First-principles data

Q: What does DFT-PBEsol give for in-plane diffusion of N in the Σ3 (111)/[11̄0] symmetric tilt GB of BCC W (remark: the same calculation in r2SCAN missed its lab check)?
A: The energy of the substitutional N above the most stable state of N there is 1.79 eV and the energy of the interstitial N above the most stable state of N there is 0.00 eV.

Q: What does DFT (r2SCAN) give for intergranular diffusion of N along the Σ5 (210)[001] symmetrical tilt boundary in fcc Ag (remark: this method missed its lab check)?
A: The energy of the substitutional N above the most stable state of N there is 0.26 eV and the energy of the interstitial N above the most stable state of N there is 0.00 eV.

Task: estimate the DFT (r2SCAN) result for boundary diffusion of N in hcp Ru along the (112̄4)[11̄00] symmetric tilt boundary (remark: this method missed its lab check).
Answer: energy of the substitutional N above the most stable state of N there 1.02 eV and energy of the interstitial N above the most stable state of N there 0.00 eV